With DFT-r2SCAN, we obtain for BaLaCu2As2 in P-3m1, trigonal a first-neighbor distance r(Cu–As) of 2.44 Å, a first-neighbor distance r(La–Cu) of 3.16 Å and a first-neighbor distance r(Ba–As) of 3.41 Å.

Calculations on Ca2Ag9Zn3 in C222 with DFT-r2SCAN yield a first-neighbor distance r(Ag–Zn) of 2.65 Å, a Zn–Zn nearest-neighbor distance of 2.65 Å, an Ag–Ag nearest-neighbor distance of 2.76 Å and a first-neighbor distance r(Ca–Ag) of 3.00 Å.

With DFT-r2SCAN, we obtain for Li2TiOS2 in P21/c a first-neighbor distance r(Ti–O) of 1.84 Å, a first-neighbor distance r(Li–O) of 2.07 Å, a first-neighbor distance r(Ti–S) of 2.22 Å and a first-neighbor distance r(Li–S) of 2.51 Å.

Calculations on PdCu2Ga2 in C2/m with DFT-r2SCAN yield a first-neighbor distance r(Cu–Ga) of 2.57 Å and a first-neighbor distance r(Pd–Ga) of 2.61 Å.